## m-ZrO₂, (Al_Zr–F_O) defect complex, charge +1, spin 1/2, on the O site with 3 Zr at a mean 2.09 Å, about C1 symmetry, nucleus: Zr with 7 O at 2.03 to 2.32 Å, 2.13 Å from the atom with the most spin
HSE06 results
remark: a lower, rearranged state exists; the isotropic part is numerically unsure by about 3 MHz; the isotropic part lacks core polarization
smallest-magnitude principal value of the ⁹¹Zr hyperfine tensor: 12.7 MHz
intermediate-magnitude principal value of the ⁹¹Zr hyperfine tensor: 13.7 MHz
⁹¹Zr principal hyperfine coupling constant of largest magnitude: 14.9 MHz

## ordered Hf₀.₅Zr₀.₅O₂ (Pc), (W_Hf–Hᵢ) defect complex, polar orthorhombic phase, Hf and Zr in alternate (001) planes, charge -1, spin 1, about C1 symmetry, nucleus: Zr with 7 O at 2.04 to 2.26 Å, 3.41 Å from the atom with the most spin
HSE06 results
remark: hardly checked against measurements for such a metal; the isotropic part is numerically unsure by about 3 MHz; the isotropic part lacks core polarization
smallest-magnitude principal value of the ⁹¹Zr hyperfine tensor: -6.06 MHz
intermediate-magnitude principal value of the ⁹¹Zr hyperfine tensor: -6.82 MHz
⁹¹Zr principal hyperfine coupling constant of largest magnitude: -7.75 MHz